Calculated properties

HSE06 gives rhenium at the silicon position (Re_Si) in β-Si3N4 in P63/m (charge +2, spin 1/2, about Cs symmetry, nucleus: N with 2 Si at 1.79 Å and 1 Re at 1.87 Å, 1.87 Å from the atom with the most spin) a net p spin on the atom (in its PAW sphere) of 0.108 electrons. HSE06 gives the carbon-calcium pair (C_O–Ca_Hf) in monoclinic HfO2 (charge 0, spin 1, on the O site with 3 Hf at a mean 2.08 Å, about C1 symmetry, nucleus: O with 4 Hf at 2.10 to 2.28 Å, 2.57 Å from the atom with the most spin) a net p spin on the atom (in its PAW sphere) of 0.026 electrons. HSE06 gives the zirconium-vacancy pair (Zr_La–V_O) in hexagonal La2O3 in P-3m1 (charge -2, spin 3/2, on the O site with 4 La at a mean 2.39 Å, about C3v symmetry, nucleus: O with 4 La at 2.34 to 2.49 Å, 5.9 Å from the atom with the most spin) a net p spin on the atom (in its PAW sphere) of 0.003 electrons. HSE06 gives Hf on Al's site next to a vacancy of O in α-Al2O3 in R-3c (charge -2, spin 1/2, about C1 symmetry, nucleus: O with 3 Al at 1.83 to 1.99 Å and 1 Hf at 2.11 Å, 2.11 Å from the atom with the most spin) a net p spin on the atom (in its PAW sphere) of 0.023 electrons. HSE06 predicts that chlorine at the oxygen position (Cl_O) in bixbyite Y2O3 (charge -1, spin 1, about C1 symmetry, nucleus: O with 4 Y at 2.23 to 2.28 Å, 6.76 Å from the atom with the most spin) has a net p spin on the atom (in its PAW sphere) of 0.015 electrons. HSE06 predicts that the aluminum-nitrogen pair (Al_Zr–N_O) in monoclinic ZrO2 (charge -1, spin 1/2, on the O site with 3 Zr at a mean 2.09 Å, about C1 symmetry, nucleus: O with 1 Al at 1.86 Å and 2 Zr at 2.02 to 2.14 Å, 2.76 Å from the atom with the most spin) (remark: this charge is never the stable one) has a net p spin on the atom (in its PAW sphere) of 0.011 electrons. HSE06 predicts that the beryllium-zinc pair (Be_Al–Zn_Al) in 2H-AlN (charge -1, spin 1/2, about Cs symmetry, nucleus: N with 1 Be at 1.81 Å, 2 Al at 1.90 Å and 1 Zn at 2.24 Å, with the most spin) has a net p spin on the atom (in its PAW sphere) of 0.427 electrons. HSE06 predicts that the nitrogen-scandium pair (N_O–Sc_Hf) in ordered Hf0.5Zr0.5O2 in Pc (polar orthorhombic phase, Hf and Zr in alternate (001) planes, charge +1, spin 1/2, on the O site with 2 Hf and 1 Zr at a mean 2.11 Å, about C1 symmetry, nucleus: O with 2 Zr at 2.04 to 2.15 Å and 1 Hf at 2.09 Å, 2.58 Å from the atom with the most spin) has a net p spin on the atom (in its PAW sphere) of 0.024 electrons. HSE06 predicts that the chlorine-lithium pair (Cl_O–Li_Ga) in β-Ga2O3 (charge 0, spin 1/2, on the Ga site with 4 O at a mean 1.84 Å and the O site with 3 Ga at a mean 1.91 Å, about C1 symmetry, nucleus: O with 3 Ga at 1.86 to 2.02 Å, 2.45 Å from the atom with the most spin) has a net p spin on the atom (in its PAW sphere) of 0.140 electrons. HSE06 gives the gallium-zirconium pair (Ga_Si–Zr_Si) in alpha-quartz SiO2 (charge 0, spin 1/2, about C1 symmetry, nucleus: O with 1 Si at 1.61 Å and 1 Ga at 1.80 Å, 2.46 Å from the atom with the most spin) (remark: HSE06, which gave the structure, may spread the hole too far) a net p spin on the atom (in its PAW sphere) of 0.146 electrons. HSE06 predicts that calcium at the tin position (Ca_Sn) in rutile SnO2 (charge +1, spin 3/2, about Cs symmetry, nucleus: O with 2 Sn at 2.13 to 2.14 Å and 1 Ca at 2.32 Å, with the most spin, mean of 3 alike) (remark: the ground state is unsure) has a net p spin on the atom (in its PAW sphere) of 0.701 electrons. HSE06 predicts that the aluminum-scandium pair (Al_Mg–Sc_Mg) in periclase (MgO) (charge +1, spin 1/2, about C2v symmetry, nucleus: O with 5 Mg at 2.03 to 2.12 Å and 1 Sc at 2.20 Å, 2.2 Å from the atom with the most spin, mean of 2 alike) has a net p spin on the atom (in its PAW sphere) of 0.013 electrons.